DFT results

According to DFT-PBEsol, a substitutional vanadium impurity at the Ag site in alpha-AgGaO2 (R-3m) (1 in 7) has a net spin moment of the cell of 2.074 μB. According to HISS, the (100) surface of AgPS (Pnma) (5.9 Å film) has an ionization potential of 5.30 eV.